First-principles data

r²SCAN and r²SCAN+rVV10 gives PbSnTe2 (R3m) (remark: signs depend on the cell's orientation) a Pockels coefficient (r33) of -21.8 pm/V, a Pockels coefficient (r51) of -6.45 pm/V, a Pockels coefficient (r13) of -4.56 pm/V and a Pockels coefficient (r22) of 0.83 pm/V. r²SCAN and r²SCAN+rVV10 predicts that BaZnGeSe4 (Ama2) (remark: signs depend on the cell's orientation) has a Pockels coefficient (r42) of 4.12 pm/V, a Pockels coefficient (r51) of -4.05 pm/V, a Pockels coefficient (r23) of 4.02 pm/V, a Pockels coefficient (r13) of -3.93 pm/V and a Pockels coefficient (r33) of 0.24 pm/V. r²SCAN gives CaHfO<sub>3</sub> (P4mm) (remark: signs depend on the cell's orientation) a Pockels coefficient (r51) of -16.5 pm/V, a Pockels coefficient (r33) of -4.92 pm/V and a Pockels coefficient (r13) of -3.72 pm/V. r²SCAN and r²SCAN+rVV10 gives K2Se2 (P-62m) (remark: signs depend on the cell's orientation) a Pockels coefficient (r11) of -0.06 pm/V.